At the r²SCAN on r²SCAN+rVV10 geometries level, tetragonal PbTiO3 with Ba replacing Pb at a head-to-tail 90° (101) domain wall (net defect charge 0, site x = 0, y = 0, z = 0 in the nonpolar parent's cell, 89 Å² of domain boundary per defect) (remark: not checked against measurements) shows an Eb to the domain wall (positive if attractive) of 0.081 eV and a magnitude of the defect energy difference between the two domains of 0.000 eV.
At the PBEsol ΔSCF on r²SCAN+rVV10 geometries level, a C atom (bonded to N and 3 C; one of 2 alike) of intact adsorbed W(NtBu)2(NMe2)2 on bare Ru(0001) (coverage 0.63 per nm²) (remark: its lab check passed, but had no case like this; partly dissociated, with a bond stretched by over 18%; at best metastable, as a reacted form is lower) shows a C 1s core-level binding energy (CLBE, Fermi-level reference, aligned to one measured peak) of 285.75 eV.
At the PBE0-D3(BJ)//ωB97X-D3(BJ) level, the gas-phase protolysis RuCl4 + N2H4 → Ru(NH2NH)Cl3 + HCl (remark: the same calculation in ωB97M-V missed its lab check on activation energies; the saddle lies below the separated products; a ground state's spin is unsure; spin-contaminated) shows an enthalpic barrier at 298 K from infinitely separated reactants along the singlet reaction path of -69.7 kJ/mol.
According to HSE06 on r²SCAN geometries, an O atom (of a hydroxyl; neighbours In at 2.17 Å (which has 6 O), In at 2.29 Å (5 O), In at 2.38 Å (6 O); H at 0.985 Å; 0.98 Å from the defect) at interstitial H (charge -1; as a hydroxyl; nearest metals In at 2.4 Å, Ga at 2.4 Å, In at 2.6 Å, In at 2.6 Å and In at 3.1 Å) in amorphous In-Ga oxide (In:Ga = 2:1) (remark: such values missed their lab check; a learned potential made the glass; metals trap two of the electrons, and in HSE06 such forms are almost never as stable as charge +1; includes a lasting rearrangement of the glass) has an oxygen-17 quadrupolar coupling C_Q of -4.28 MHz and a quadrupole asymmetry parameter η of 0.65.
At the r²SCAN molecular dynamics level, the recoil ejection of HfF from the surface of rearranged form of amorphous HfO2 with F, then modified (O replaced by 2 F: 1.7 per nm²) (HfF pushed outward along the surface normal as a whole, 5 Hf-O and 2 Hf-F bonds to the substrate, Hf 3.35 Å under the highest atom, 1.19 nm² surface cell, 0 K) (remark: not checked against measurements; it probably comes clear as an ion, and the cost of making it neutral is counted; may be off, as the trajectory didn't conserve energy well; a learned potential made the glass) shows an estimated kinetic energy of outward center-of-mass motion of escaped HfF3O for a recoil of 18.64 eV of 0.28 eV.
According to binary-encounter-Bethe (BEB) theory on Hartree-Fock orbitals with an ωB97M-V threshold, gaseous RuO3F2 (name: difluorotrioxoruthenium) (remark: not checked against measurements; its ionization threshold is unsure; spin-contaminated) has a rate coefficient for ionization by electron impact (Maxwell–Boltzmann distribution, k_BT_e = 2 eV) of 1.8e-17 m³/s.
According to r²SCAN+rVV10, the reaction SiH2Cl* + H* → SiH2* + HCl(g) (elimination from an adsorbed fragment; the group's Cl leaves with the other site's H) at the two atoms of one dimer (Ge-SiH2Cl and Ge-H) on 2×1-reconstructed Ge(001), otherwise H-terminated (surface cell area 2.56 nm²) (remark: the path's product lies well above the lowest) has a ΔZPE of reaction (to separated products) of -0.08 eV.
At the RPBE//rev-vdW-DF2 level, SiH2Cl2* → SiHCl2* + H* on the Ni-terminated (100) surface of δ-Ni2Si (b < a < c setting) with 2.9 CH2CHCH2/nm² preadsorbed (1.05 nm² surface supercell) (remark: the layer rearranges into a higher form than its reference, and a lower one may exist; the top lies below the separated reactants or products) shows an activation barrier relative to the adsorbed reactant of 0.05 eV, an Ea,rev (from separately adsorbed products) of -0.05 eV, a transition-state energy relative to the gas-phase reactant of 0.01 eV and a transition-state destabilization relative to the clean surface, both energies referenced to the gas (positive = less stable) of 0.94 eV.
At the PW6B95-D3(BJ)//ωB97X-D3(BJ) level, the gas-phase ligand exchange MoH2(EtCp)2 + AlH3 → MoH3(EtCp) + AlH2(EtCp) (remark: not checked against measurements) shows a ΔHTS (298 K, singlet, step 2 of 2, vs. separated reactants) of 10.2 kJ/mol.
According to HSE06-D3(BJ)//r²SCAN+rVV10 with a ωB97M-V cluster correction, the etch step (*Si)2(*SiH)Si(NH2) + HCl(g) → (*Si)2(*SiH)SiCl + NH3(g) (HCl replacing NH2) on Si(100)-(2×1) surface with one NH2 and one H per dimer (all NH2 on the same side of the dimer row) (1.18 nm² supercell) (remark: r2SCAN+rVV10 missed its lab check on barriers; a higher saddle may lie on the way; the saddle covers only a later part of the step) has a ΔE‡ measured from the separated reactants of -0.49 eV.
At the PBE0-D3(BJ) on r²SCAN+rVV10 geometries level, one Xe atom in amorphous phase of GeSe2 (most favorable site in one cell, center to nearest glass atom 3.31 Å before insertion, shortest contact after insertion 3.61 Å for Xe–Se) (remark: not checked against measurements; a learned potential made the glass) shows a solution energy E_sol (gas-phase reference, negative = bound) of -0.22 eV.
According to HSE06, an yttrium-for-aluminum substitution next to an yttrium-for-aluminum substitution in corundum (Al2O3) (charge -1, spin 1/2, about C1 symmetry, nucleus: Al with 6 O at 1.79 to 2.05 Å, 4.91 Å from the atom with the most spin) (remark: the isotropic part lacks core polarization) has a ²⁷Al principal hyperfine constant Aii (smallest in magnitude) of 45.8 MHz, an aluminum-27 A-tensor principal value ranked second by magnitude of 45.9 MHz and a largest-magnitude principal component of A(²⁷Al) of 51.7 MHz.
According to r²SCAN+rVV10, the reaction Si-H + CH3OH → Si-OCH3 + H2 of one molecule with one Si-H bond in hydrogenated amorphous silicon, with 10% H (modelled as H12Si108) (at one 1.49 Å bond picked as typical, with the attacked Si bonded to 1 H and 3 Si, and the leaving H to 1 Si, in the product) (remark: a learned potential made the glass) has a partial charge of the attacked silicon from Bader analysis of 0.80 e and an atoms-in-molecules (AIM) net charge of the molecule's oxygen of -1.42 e.
According to binary-encounter-Bethe (BEB) theory on G0W0 levels//ωB97X-D3(BJ), gaseous Me2SO (name: dimethyl sulfoxide) (remark: not checked against measurements) has a 10 eV total electron ionisation (EI) cross-section of 0.101 Å², a 12 eV total electron ionisation (EI) cross-section of 0.494 Å², a 15 eV total electron ionisation (EI) cross-section of 1.32 Å², a 20 eV total electron ionisation (EI) cross-section of 3.68 Å², a 30 eV total electron ionisation (EI) cross-section of 7.35 Å² and a 50 eV total electron ionisation (EI) cross-section of 10.5 Å².
According to rev-vdW-DF2, subsurface interstitial F under the Cu(100) surface (1.7 F atoms/nm², most stable site 2.15 to 4.3 Å deep) (remark: this method missed its lab check on pure metals; reference state: has an imaginary mode, so a lower structure may lie near) has an E_rel with respect to F_ads of 3.09 eV.
At the DD-PBE0 on HSE06 geometries level, a zinc-for-aluminum substitution next to a magnesium-for-aluminum substitution in AlN (charge 0, spin 1, about Cs symmetry, nucleus: Mg with 4 N at 2.00 to 2.06 Å, part of the defect, 2.06 Å from the atom with the most spin) shows a ²⁵Mg nuclear quadrupole coupling constant of 8.31 MHz and a net spin within the atom's Voronoi cell of 0.006 electrons.
At the PBE0-D3(BJ)//ωB97X-D3(BJ) level, the gas-phase Si2H6 oxidative addition to Rh(Me-amd)(CO)2 (product Rh(Me-amd)(SiH3)2(CO)2) (Me-amd: N,N'-dimethylacetamidinate) (remark: the same calculation in ωB97M-V missed its lab check on transition metals' reaction enthalpies) shows an enthalpy of reaction at 298 K of -57.4 kJ/mol.
According to rev-vdW-DF2, a vertical stack of monolayer HfS2 (top) and polar monolayer CuBiP2S6 (bottom) (√3×√3/1×1 supercell, twist angle 30°, polar layer strained to match, its polarization pointing toward HfS2, which is on its Cu side) (remark: not checked against measurements) has a valence band maximum with respect to the top-surface vacuum level of -6.095 eV and a conduction-band minimum (CBM) measured from the upper-surface vacuum level of -5.353 eV.
At the r²SCAN ΔSCF on HSE06 geometries level, a C atom (bonded to 3 Si at 1.84 to 1.90 Å and 1 Sb at 2.14 Å; bonded to the added Sb; 1.4 Å into the 4H-SiC from the interface at the Si face (0001) of 4H-SiC) at a Si dangling bond (backed by three C) with Sb in place of the Si (charge 0; 0.3 Å into the 4H-SiC from the interface at the Si face (0001) of 4H-SiC) in a stack of SiO2 on the polar faces of 4H-SiC (remark: atoms' shifts narrowly missed their lab check; one small model of the interface) shows a C 1s XPS peak shift toward higher binding energy relative to the mean line inside defect-free 4H-SiC of -0.06 eV.
At the r²SCAN+rVV10 level, dimerized Si0.5Ge0.5(100) (2×1) with one H at each end of every dimer, after O adsorption at an areal density of 13.1 atoms per nm² (surface unit cell of 1.23 nm²) (remark: a rebuilt layer, which a real surface needn't reach; one random arrangement of the alloy; this method missed its lab check on level shifts) shows a shift of the vacuum level from the unmodified surface, relative to the potential deep in the slab of 0.42 eV.
According to TASK on r²SCAN geometries, CdTe (F-43m) with Sb on 6.25% of the Te sites (9.0×10²⁰ cm⁻³) (periodic array of neutral dopants, at the undoped r2SCAN+rVV10 lattice, no spin-orbit coupling) (remark: not checked against measurements) has an EV − EF (undoped host with the same number of holes in jellium) of 0.198 eV.
According to CCSD(T)//ωB97X-D3(BJ), the gas-phase ligand-exchange reaction InCl3 + SiF4 → InCl2F + SiClF3 (remark: not checked against measurements; the saddle lies below the separated products; part of the path wasn't followed, so the barrier may be higher; its basis overbinds saddles with such heavy atoms, so the barrier is probably too low) has a H(TS) − ΣH(isolated reactants) at 298 K for the singlet path of 65.8 kJ/mol.
According to PW6B95-D3(BJ)//ωB97X-D3(BJ), the reactant complex of the gas-phase protolysis Ta(CH3O)I4 + CH3OH → Ta(CH3O)2I3 + HI (singlet) (remark: not checked against measurements) has a relative enthalpy ΔH at 298 K (isolated reactants taken as zero) of -83.8 kJ/mol.
At the HSE06 on r²SCAN geometries level, the recoil ejection of SiCl3 from the surface of α-quartz SiO2(0001) with 9.7 geminal silanols per nm² and 9.7 per nm² of OH replaced by chlorine (outward momentum normal to the surface imparted to the entire SiCl3 moiety, attached via 1 Si–O bond with its Si lying 1.94 Å beneath the topmost atom, 1.44 nm² simulation cell, 0 K) (remark: not checked against measurements) shows a single-point removal energy of neutral SiCl3 with no geometry optimization of 5.01 eV.
At the RPBE//rev-vdW-DF2 level, the reaction Si3H8* → SiH3SiH2* + SiH3* on Si-terminated PtSi(011) (axes b < a < c) precovered with 3.8 CH2CHCH2 per nm² (1.58 nm² cell) (remark: the layer rearranges into a higher form than its reference, and a lower one may exist; a lower path, on which other bonds change too, may exist; the clean surface was searched harder than the layer) shows a transition-state destabilization relative to the clean surface, both energies referenced to the gas (positive = less stable) of 1.95 eV.
According to harmonic transition-state theory on RPBE//rev-vdW-DF2, the decomposition of surface-bound SiH4 to surface-bound SiH3 and H on Mo(321) with 5.4 coadsorbed Si atoms per nm² (1.11 nm² surface supercell) (remark: an adsorbed state may be short-lived) has a lg(k_rev/s⁻¹) at 300 °C, site-normalised, unit coverages of 5.7.
At the harmonic transition-state theory on RPBE//rev-vdW-DF2 level, the reaction Hf(HN(CH3)2)Cp(NH)* → HfCp(NH)* + HN(CH3)2* on Hf/N-terminated HfN(100) shows a log10(kf/s⁻¹) at 200 °C of 10.1, a log10(kf/s⁻¹) at 300 °C of 10.6, a log10(kf/s⁻¹) at 400 °C of 10.9 and a lg(k_rev/s⁻¹) at 300 °C, site-normalised, unit coverages of 4.5.
At the r²SCAN level, a Zn atom (bonded to 4 O; 3.23 Å from the defect) at an O vacancy with one H 2.9 Å away (charge -1; as H on metal; the missing O was bonded to 4 Zn; the metals nearest to the vacant site are Zn at 1.5 Å, Zn at 1.6 Å, Zn at 1.8 Å, Zn at 2.3 Å and Zn at 3.2 Å) in amorphous In-Zn oxide (In:Zn = 1:2) (remark: such values missed their lab check; a learned potential made the glass; it may ionize in a larger cell; metals trap two of the electrons, and in HSE06 such forms are almost never as stable as charge +1) shows a ⁶⁷Zn NQCC (C_Q) of 35.2 MHz and a quadrupole asymmetry parameter η of 0.21.
According to HSE06 on r²SCAN+rVV10 geometries, polar Pca2₁ Hf0.5Zr0.5O2 with cation-site fractions of 12.5% Al and 6.25% W (unstressed, one Hf13Zr13Al4W2O64 SQS, uniform polarization inversion, polar → tetragonal → reversed polar) (remark: not checked against measurements; the tetragonal structure is distorted; the reversed state isn't stable) has a kinetic barrier to reach the tetragonal polymorph of 4.8 meV per formula unit.
According to PBEsol + Landauer transport, Ti at the Σ3 (111) symmetric tilt boundary about [1-10] in bcc W (solute in place of W, solute density per area 1.44 nm⁻²) (remark: the same calculation in r2SCAN missed its lab check on pure metals' clean boundaries; the solute hardly binds there; the solute's site lies off the boundary plane; the functionals differ widely on the added resistance; may not be converged) has an impurity-induced excess boundary resistance (resistance × area) of -0.090 fΩ m², a RA of 1.32 fΩ m², a R̄ of 55.1 % and a specific Landauer conductance (per unit area) of 0.4171 ×10¹⁵ S/m².
At the r²SCAN level, substitutional tin next to substitutional nitrogen in cubic diamond (C) (defect charge 0, Cs point symmetry) shows an average distance between the defect N atom and 2 neighboring C atoms of 1.405 Å and a total magnetic moment (spin contribution) of 1 μB.
According to HSE06, C on O's site next to a vacancy of O in beta-Ga2O3 [C2/m] (on the O site with 3 Ga neighbours at a mean 1.91 Å and the O site with 4 Ga neighbours at a mean 2.01 Å, net spin 0 μB at charge 0 and 1 μB at charge -1) (remark: one charge is never the lowest (negative U); the host also self-traps holes; such energies were too low in their lab check) has a vertical emission energy for radiative capture of a hole by the defect in charge state -1 of 2.17 eV.